Calculated properties

Q: What does r²SCAN give for neutral interstitial Cu in SrCuCrS₃ [P2₁/m] (supercell size: 24 atoms, reference: pure elements)?
A: The formation energy E_f is 1.61 eV.

Task: estimate the SevenNet-l3i5 (machine-learned potential) result for neutral interstitial H in PtPd₃ [I4/mmm] (32-atom cell, Pd-rich growth conditions).
Answer: formation energy E_f 0.27 eV

Q: What does PET-OMat-S (machine-learned potential) give for neutral interstitial vanadium in V₂WMoS₈ [P3m1] (supercell size: 36 atoms, reference: pure elements) (remark: doubtful: it includes the strain energy of another functional's geometry)?
A: The formation energy E_f is -1.02 eV.

Task: estimate the MACE-MPA-0+D3(BJ) (machine-learned potential) result for a neutral S-on-Se antisite (site 2 of 4) in Sn5S6Se4 [P3m1] (45-atom cell, from the pure elements).
Answer: formation energy E_f -0.23 eV

Task: estimate the r²SCAN result for a neutral Bi-on-Pd antisite in SrPd4Bi2 [I4/mcm] (28-atom cell, from the pure elements).
Answer: formation energy E_f 1.27 eV

Task: estimate the r²SCAN result for a neutral Se-on-Te antisite defect (site 7 of 7) in HgZn₇SeTe₇ [Pm] (supercell size: 32 atoms, reference: pure elements).
Answer: formation energy E_f -0.28 eV

Q: What does PBEsol give for a neutral Hg vacancy (site 4 of 4) in MgHg4Zn3S8 [P3m1] (48-atom cell, from the pure elements)?
A: The formation energy E_f is 2.42 eV.

Task: estimate the PBEsol result for a neutral H interstitial in CsNa2Bi [R-3m] (32-atom cell, from the pure elements).
Answer: formation energy E_f 0.72 eV

Q: What does r²SCAN give for a neutral As-on-Sb antisite defect in ordered InAs₀.₇₅Sb₀.₂₅ [P1] (supercell size: 32 atoms, reference: pure elements)?
A: The formation energy E_f is -0.31 eV.

Q: What does PBEsol give for a neutral Ti-site vacancy (site 5 of 5) in Ti₄Ir₃ [P-1] (28-atom cell, Ti-rich growth conditions)?
A: The formation energy E_f is 2.70 eV.

Q: What does AM05 give for a neutral Zr-site vacancy (next to 2 C and 4 N) in Hf₆Zr₂CN₇ [Pmmm] (supercell size: 32 atoms, reference: pure elements) (remark: doubtful: it includes the strain energy of another functional's geometry)?
A: The formation energy E_f is 4.37 eV.

Q: What does r²SCAN give for a neutral Hg-on-Cd antisite in Cd2HgS2Se [I-4m2] (30-atom cell, from the pure elements)?
A: The formation energy E_f is 1.13 eV.